Calculated properties

amorphous SiO2 with 4.1 OH/nm², reaction OH* + ethanedithiol → C2H5S2* + H2O (ethanedithiol = 1,2-ethanedithiol), 10 Pa gas pressure, 1.45 nm² cell by transition-state theory on HSE06-D3(BJ)//r2SCAN+rVV10 (remark: not checked against measurements; one patch of a glass that a learned potential made; the slab has a lower form) -> E_A (Arrhenius) for volatile product desorption at 250 °C 0.56 eV, log10 of the desorption rate constant of the gaseous product in s⁻¹ at 250 °C 10.7
chlorinated m-HfO2(-111) (2.3 terminal Cl/nm², 6.9 bridging Cl/nm²), reaction Cl* + BuSH → SBu* + HCl (BuSH = butanethiol), 10 Pa gas pressure, 1.31 nm² cell by transition-state theory on rev-vdW-DF2//r2SCAN+rVV10 (remark: not checked against measurements; includes the strain of a crowded layer) -> E_A (Arrhenius) for volatile product desorption at 250 °C 0.27 eV, log10 of the desorption rate constant of the gaseous product in s⁻¹ at 250 °C 12.2
amorphous Al2O3 with 7.2 OH/nm², reaction O-H* + HfCp2Me2 → O-Hf(C5H5)2Me* + CH4 (HfCp2Me2 = bis(cyclopentadienyl)dimethylhafnium), 10 Pa gas pressure, 1.11 nm² cell by transition-state theory on optB88-vdW//r2SCAN+rVV10 (remark: not checked against measurements; one patch of a glass that a learned potential made; the slab has a lower form) -> E_A (Arrhenius) for volatile product desorption at 250 °C 0.14 eV, log10 of the desorption rate constant of the gaseous product in s⁻¹ at 250 °C 12.6
amorphous Si3N4 surface with 4.3 NH2 nm⁻² and 4.3 NH nm⁻², reaction NH2* + MeSO3H → O3SMe* + NH3 (MeSO3H = methanesulfonic acid), 10 Pa gas pressure, 1.16 nm² cell by transition-state theory on rev-vdW-DF2//r2SCAN+rVV10 (remark: not checked against measurements; its edge-sharing tetrahedra may be unusually reactive; one patch of a glass that a learned potential made; the slab has a lower form) -> E_A (Arrhenius) for volatile product desorption at 250 °C 0.21 eV, log10 of the desorption rate constant of the gaseous product in s⁻¹ at 250 °C 12.5